Simulation summary

With PBEsol+DMFT at 600 K, we obtain for monoclinic KBiFe2O5 (double counting: following, kelvin: 600) a magnetic ions' share of the states at the poorer edge of the gap by DMFT, taken as 0 if there is no gap or a wide band sets it of 0.0 %. Calculations on 4H-barium manganese trioxide with PBEsol+DMFT at 600 K yield a magnetic ions' share of the states at the poorer edge of the gap by DMFT, taken as 0 if there is no gap or a wide band sets it of 54 % and a mean lasting moment of the Mn atoms by DMFT of 2.9 μB. Calculations on YMnSi [P4/nmm, #129] with PBEsol+DMFT at 600 K with a fixed double counting yield a magnetic ions' share of the states at the poorer edge of the gap by DMFT, taken as 0 if there is no gap or a wide band sets it of 0.0 % and a mean lasting moment of the Mn atoms by DMFT of 3.1 μB. Calculations on MnVCl5 [C2/m, #12] (double counting: following, kelvin: 600) with PBEsol+DMFT at 600 K yield a magnetic ions' share of the states at the poorer edge of the gap by DMFT, taken as 0 if there is no gap or a wide band sets it of 80 %. With PBEsol+DMFT at 600 K with a fixed double counting, we obtain for CoNi5In2 [Amm2, #38] (double counting: fixed, kelvin: 600) a magnetic ions' share of the states at the poorer edge of the gap by DMFT, taken as 0 if there is no gap or a wide band sets it of 0.0 %. With PBEsol+DMFT at 600 K with a fixed double counting, we obtain for MnBe5 [F-43m, #216] (double counting: fixed, kelvin: 600) a magnetic ions' share of the states at the poorer edge of the gap by DMFT, taken as 0 if there is no gap or a wide band sets it of 0.0 %. With PBEsol+DMFT at 600 K, we obtain for Na2CoO3 [C2/m, #12] (double counting: following, kelvin: 600) a magnetic ions' share of the states at the poorer edge of the gap by DMFT, taken as 0 if there is no gap or a wide band sets it of 0.0 %. With PBEsol+DMFT at 600 K, we obtain for Y2Mn6O9 [P-31m, #162] (double counting: following, kelvin: 600) a magnetic ions' share of the states at the poorer edge of the gap by DMFT, taken as 0 if there is no gap or a wide band sets it of 0.0 % and a mean lasting moment of the Mn atoms by DMFT of 4.8 μB. With PBEsol+DMFT at 600 K, we obtain for manganese tungsten oxide [Cmcm, #63] (double counting: following, kelvin: 600) a magnetic ions' share of the states at the poorer edge of the gap by DMFT, taken as 0 if there is no gap or a wide band sets it of 2 % and a mean lasting moment of the Mn atoms by DMFT of 4.8 μB. With PBEsol+DMFT at 600 K with a fixed double counting, we obtain for KFeCoP2 [I-4m2, #119] (double counting: fixed, kelvin: 600) a magnetic ions' share of the states at the poorer edge of the gap by DMFT, taken as 0 if there is no gap or a wide band sets it of 0.0 %. Calculations on SrGdMnO4 [I4mm] (double counting: following, kelvin: 600) with PBEsol+DMFT at 600 K yield a magnetic ions' share of the states at the poorer edge of the gap by DMFT, taken as 0 if there is no gap or a wide band sets it of 60 %. Calculations on lithium ruthenate [C2/m, #12] with PBEsol+DMFT at 600 K yield a magnetic ions' share of the states at the poorer edge of the gap by DMFT, taken as 0 if there is no gap or a wide band sets it of 0.0 %. With PBEsol+DMFT at 600 K, we obtain for Ba3MnSe5 [P63/m] (double counting: following, kelvin: 600) a magnetic ions' share of the states at the poorer edge of the gap by DMFT, taken as 0 if there is no gap or a wide band sets it of 0.0 %. Calculations on Mn3Al4Si2 [I4/mmm, #139] (double counting: fixed, kelvin: 600) with PBEsol+DMFT at 600 K with a fixed double counting yield a magnetic ions' share of the states at the poorer edge of the gap by DMFT, taken as 0 if there is no gap or a wide band sets it of 0.0 % and a mean lasting moment of the Mn atoms by DMFT of 0.5 μB. Calculations on SmMnCoSi2 [I-4m2] (double counting: fixed, kelvin: 600) with PBEsol+DMFT at 600 K with a fixed double counting (remark: 4f levels left out) yield a magnetic ions' share of the states at the poorer edge of the gap by DMFT, taken as 0 if there is no gap or a wide band sets it of 0.0 %. With PBEsol+DMFT at 600 K, we obtain for cubic strontium chromite (double counting: following, kelvin: 600) a magnetic ions' share of the states at the poorer edge of the gap by DMFT, taken as 0 if there is no gap or a wide band sets it of 0.0 %.